crystal	system	theory	remark	lower limit of log10 of the uptake rate on oxidised Cu over that on SiO2 (250 °C)	lower limit of log10 of the uptake rate on oxidised Cu over that on SiO2 (400 °C)	lower limit of log10 of the uptake rate on oxidised Cu over that on SiO2 (550 °C)	upper limit of log10 of the uptake rate on oxidised Cu over that on SiO2 (250 °C)	upper limit of log10 of the uptake rate on oxidised Cu over that on SiO2 (400 °C)	upper limit of log10 of the uptake rate on oxidised Cu over that on SiO2 (550 °C)
native copper oxide, modeled as Cu2O(100) with 5.6 bridging OH groups per nm², versus amorphous SiO2 with 4.1 OH groups per nm²	initial uptake of MoO2Br2 with no inhibitor, precursor at 10 Pa	transition-state theory on rev-vdW-DF2//r²SCAN+rVV10 (no better than guessing on published processes)	this method missed its lab check on sticking probabilities; first steps on ideal surfaces, not a film's selectivity; one patch of a glass that a learned potential made; the limits are for a further step that takes 1 s or no time; the slab has a lower form; this approach missed its lab check on selectivity	1.4	1.2	1.1	6.1	4.9	4.1